Simulation summary

* diamond cubic Si [Fd-3m], interstitial Y, in its lowest form at each charge: DD-r²SCAN min eig(Pij), elastic dipole tensor, q = +2, EF − E_VBM = 0 (positive for expansion) 15.4 eV, intermediate principal value of the elastic dipole tensor (positive = expansive) for charge state +2, Fermi level at the VBM 16.3 eV, largest elastic dipole eigenvalue at charge +2, Fermi energy at the valence-band maximum (positive if the lattice expands) 16.3 eV
* monoclinic hafnium oxide, C interstitial defect (C_i), ground-state configuration along the migration path: hybrid DFT (HSE06) (remark: a rival form or path lies close; not checked against measurements) min eig(Pij), elastic dipole tensor, q = +4, EF − E_VBM = 0 (positive for expansion) 11.8 eV, intermediate principal value of the elastic dipole tensor (positive = expansive) for charge state +4, Fermi level at the VBM 13.7 eV, largest elastic dipole eigenvalue at charge +4, Fermi energy at the valence-band maximum (positive if the lattice expands) 27.5 eV
* wurtzite gallium nitride [P63mc], complex of a substitutional Zr impurity at the Ga site and the Ga vacancy (ZrGa–VGa), ground-state configuration along the migration path: DFT (r2SCAN) (remark: a rival form or path lies close; not checked against measurements) min eig(Pij), elastic dipole tensor, q = -2, EF − E_VBM = 0 (positive for expansion) 1.5 eV, intermediate principal value of the elastic dipole tensor (positive = expansive) for charge state -2, Fermi level at the VBM 12.6 eV, largest elastic dipole eigenvalue at charge -2, Fermi energy at the valence-band maximum (positive if the lattice expands) 13.9 eV
* alpha-alumina, Br interstitial defect (Br_i), ground-state configuration along the migration path: hybrid DFT (HSE06) (remark: not checked against measurements) min eig(Pij), elastic dipole tensor, q = -1, EF − E_VBM = 0 (positive for expansion) 27.7 eV, intermediate principal value of the elastic dipole tensor (positive = expansive) for charge state -1, Fermi level at the VBM 45.4 eV, largest elastic dipole eigenvalue at charge -1, Fermi energy at the valence-band maximum (positive if the lattice expands) 61.2 eV
* ordered Hf0.5Zr0.5O2 [Pc], H interstitial defect (H_i), ordered alloy, at the energy minimum of the migration path: DFT-PBEsol (remark: a rival form or path lies close; not checked against measurements) min eig(Pij), elastic dipole tensor, q = +1, EF − E_VBM = 0 (positive for expansion) -2.1 eV, intermediate principal value of the elastic dipole tensor (positive = expansive) for charge state +1, Fermi level at the VBM 2.7 eV, largest elastic dipole eigenvalue at charge +1, Fermi energy at the valence-band maximum (positive if the lattice expands) 5.0 eV
* wurtzite aluminum nitride [P63mc], complex of a substitutional C impurity at the N site and a substitutional Ti impurity at the Al site (CN–TiAl), most stable geometry for each charge state: DD-r²SCAN (remark: not checked against measurements) min eig(Pij), elastic dipole tensor, q = -1, EF − E_VBM = 0 (positive for expansion) 3.1 eV, intermediate principal value of the elastic dipole tensor (positive = expansive) for charge state -1, Fermi level at the VBM 16.8 eV, largest elastic dipole eigenvalue at charge -1, Fermi energy at the valence-band maximum (positive if the lattice expands) 19.0 eV
* 4H-silicon carbide [P63mc], complex of a substitutional P impurity at the C site and the Si vacancy (PC–VSi), most stable geometry for each charge state: hybrid DFT (HSE06) (remark: not checked against measurements) min eig(Pij), elastic dipole tensor, q = -3, EF − E_VBM = 0 (positive for expansion) 13.0 eV, intermediate principal value of the elastic dipole tensor (positive = expansive) for charge state -3, Fermi level at the VBM 14.7 eV, largest elastic dipole eigenvalue at charge -3, Fermi energy at the valence-band maximum (positive if the lattice expands) 14.7 eV
* beta-silicon nitride [P63/m], C interstitial defect (C_i), most stable geometry for each charge state: DFT (r2SCAN) (remark: not checked against measurements) min eig(Pij), elastic dipole tensor, q = -2, EF − E_VBM = 0 (positive for expansion) -1.9 eV, intermediate principal value of the elastic dipole tensor (positive = expansive) for charge state -2, Fermi level at the VBM 19.7 eV, largest elastic dipole eigenvalue at charge -2, Fermi energy at the valence-band maximum (positive if the lattice expands) 21.1 eV
* cubic indium oxide, substitutional F impurity at the O site (FO), most stable geometry for each charge state: hybrid DFT (HSE06) (remark: not checked against measurements) min eig(Pij), elastic dipole tensor, q = +1, EF − E_VBM = 0 (positive for expansion) 1.2 eV, intermediate principal value of the elastic dipole tensor (positive = expansive) for charge state +1, Fermi level at the VBM 2.3 eV, largest elastic dipole eigenvalue at charge +1, Fermi energy at the valence-band maximum (positive if the lattice expands) 3.3 eV